SiO₂(101) (α-cristobalite, 4.9 single silanols/nm²), band of the Si-O stretch of O bonded to Mg and Si (the higher in wavenumber of 2 such; one mode per cell) at the reacting site before the step Mg-O-H* + Hf(NMe2)4 → Mg-O-Hf(NMe2)3* + HNMe2 (earlier: MgCp2 binds at O-H and loses Cp as CpH, then H2O replaces the grafted group's Cp with OH, releasing CpH), A_cell = 1.6 nm²
functional: DFT-PBEsol
remark: not checked against measurements; other bonds also changed, which the equation doesn't show; rough, from few k-points
per-cell infrared absorption intensity summed over x and y in the surface plane: 120 km/mol